Simulation summary

Within r2SCAN meta-GGA, ordered In0.5Al0.5P (space group I-42d) is found to have a volume of 22.9 A^3/atom.
The (110) face of Ga4BiAs3 (space group P-43m) was studied in r2SCAN+rVV10, where its surface energy equals 0.68 J/m^2.